DFT results

Within r2SCAN+rVV10, SrEu2SbBr3 in P4/mmm is found to have a magnitude of the Eu quadrupole coupling constant of 438 MHz, a max. NQR freq. (Eu) of 131 MHz, an electric field gradient V<sub>zz</sub> at Sb of 0.72 ×10²¹ V/m², an EFG asymmetry parameter η at the Sb site of 0.00, a magnitude of the Sb quadrupole coupling constant of 9.40 MHz and a max. NQR freq. (Sb) of 2.82 MHz.

Within r2SCAN+rVV10, K3Bi3SnS8 in R-3m is found to have a magnitude of the Bi quadrupole coupling constant of 37.0 MHz, a max. NQR freq. (Bi) of 5.93 MHz, an electric field gradient V<sub>zz</sub> at Sn of 1.19 ×10²¹ V/m² and an EFG asymmetry parameter η at the Sn site of 0.00.

LaNiRhP<sub>2</sub> in P4/nmm, tetragonal was studied in r²SCAN, where its magnitude of the Ni quadrupole coupling constant equals 1.09 MHz, its max. NQR freq. (Ni) equals 0.545 MHz, its electric field gradient V<sub>zz</sub> at Rh equals -3.83 ×10²¹ V/m² and its EFG asymmetry parameter η at the Rh site equals 0.00.

Y<sub>5</sub>Ni<sub>2</sub>Pd in I4/mcm, tetragonal was studied in r²SCAN, where its magnitude of the Pd quadrupole coupling constant equals 51.4 MHz and its max. NQR freq. (Pd) equals 15.4 MHz.

La<sub>4</sub>Sb<sub>2</sub>Te in I-42d, tetragonal was studied in r2SCAN+rVV10, where its magnitude of the Sb quadrupole coupling constant equals 72.8 MHz, its max. NQR freq. (Sb) equals 21.4 MHz, its electric field gradient V<sub>zz</sub> at Te equals 8.11 ×10²¹ V/m² and its EFG asymmetry parameter η at the Te site equals 0.00.

Within r²SCAN, BaCu<sub>2</sub>InS<sub>4</sub> in I-42m, tetragonal is found to have a magnitude of the Cu quadrupole coupling constant of 11.3 MHz, a max. NQR freq. (Cu) of 5.64 MHz, an electric field gradient V<sub>zz</sub> at In of -4.87 ×10²¹ V/m², an EFG asymmetry parameter η at the In site of 0.00, a magnitude of the In quadrupole coupling constant of 90.9 MHz and a max. NQR freq. (In) of 15.2 MHz.

Within r²SCAN, La<sub>5</sub>MgCo<sub>2</sub> in Immm, orthorhombic is found to have a magnitude of the Co quadrupole coupling constant of 19.6 MHz and a max. NQR freq. (Co) of 4.19 MHz.

Li<sub>2</sub>MgN<sub>2</sub>H<sub>2</sub> in Pbcn, orthorhombic was studied in r²SCAN, where its magnitude of the N quadrupole coupling constant equals 2.92 MHz, its max. NQR freq. (N) equals 2.28 MHz, its electric field gradient V<sub>zz</sub> at H equals 3.79 ×10²¹ V/m², its EFG asymmetry parameter η at the H site equals 0.03, its magnitude of the H quadrupole coupling constant equals 0.262 MHz and its max. NQR freq. (H) equals 0.199 MHz.

Within r²SCAN, Ti<sub>2</sub>Nb<sub>5</sub>Mo in I4/mmm, tetragonal is found to have a magnitude of the Mo quadrupole coupling constant of 0.654 MHz and a max. NQR freq. (Mo) of 0.196 MHz.

Within r²SCAN, Mg<sub>2</sub>NbPd<sub>8</sub> in C2/m, monoclinic is found to have a magnitude of the Nb quadrupole coupling constant of 9.66 MHz and a max. NQR freq. (Nb) of 1.58 MHz.

C<sub>8</sub>H<sub>5</sub>CrNO<sub>3</sub> in P2<sub>1</sub>/c, monoclinic was studied in r2SCAN+rVV10, where its magnitude of the Cr quadrupole coupling constant equals 11.5 MHz and its max. NQR freq. (Cr) equals 5.77 MHz.

InSbS<sub>4</sub> in Imma, orthorhombic was studied in r²SCAN, where its magnitude of the Sb quadrupole coupling constant equals 109 MHz and its max. NQR freq. (Sb) equals 32.6 MHz.